Within HSE06 with 10% exact exchange, MgTa₂N₃ (space group No. 193) (share: 10) is found to have an Eg (HSE06, α = 10%) of 0.00 eV.